DFT results

Formula; Symmetry; Theory; Remark; Energy of mixing from Ga3AlAs4 and Ga3AlSb4 in the Pm structure [meV/atom]
AlAs2Ga3Sb2; Pm; DFT-HSE06; doubtful: it includes the strain energy of another functional's geometry; 24.09